First-principles data

- MgCdSi2As4 (space group I-4): r2SCAN formation energy -0.32 eV atom⁻¹
- Mn2FeTaO6 (space group R3): r2SCAN+U formation energy -2.39 eV atom⁻¹
- Ca2CuNiN2 (space group Pmmm): r2SCAN formation energy -0.71 eV atom⁻¹
- Mg5Pd6Ag4Si16 (space group F-43m): r2SCAN formation energy -0.17 eV atom⁻¹
- LuMoO4 (space group P-1): HSE06 formation energy -2.65 eV atom⁻¹
- SiS2 (space group P21/c): r2SCAN+D4 formation energy -0.76 eV atom⁻¹; vs experiment: SiS2 (Ibam): formation enthalpy = -250.6 kJ/mol (298 K)
- SbAsSe3 (space group Pnma): r2SCANh formation energy -0.18 eV atom⁻¹
- 6H-SrMnO3: r2SCAN formation energy -2.62 eV atom⁻¹
- chalcopyrite ZnSiP2 (space group I-42d): r2SCAN+rVV10 formation energy -0.39 eV atom⁻¹; vs experiment: formation enthalpy = -123.9 kJ/mol
- pseudowollastonite-type SrSiO3: PBE0 formation energy -3.15 eV atom⁻¹; vs experiment: formation enthalpy = -390.4 kcal/mol (298 K)
- Gd4Mo4O11 (space group Pbam): r2SCAN formation energy -2.89 eV atom⁻¹
- Ge2SiP3 (space group C2/m): r2SCAN+D4 formation energy -0.07 eV atom⁻¹